Calculated properties

We ran r²SCAN+rVV10, quasi-harmonic to first order on K2HgSiSe4 in I-42m and found that its r2SCAN-calculated average linear thermal expansivity at room temperature is 24.9 10⁻⁶/K and its r2SCAN Grüneisen parameter γ at room temperature is 1.35.
We ran r²SCAN+rVV10, quasi-harmonic to first order on CsLiCl2 in P4/nmm and found that its r2SCAN-calculated average linear thermal expansivity at room temperature is 38.2 10⁻⁶/K, its r2SCAN Grüneisen parameter γ at room temperature is 1.70 and its constant-volume thermal pressure coefficient at room temperature from the r2SCAN functional is 2.38 MPa/K.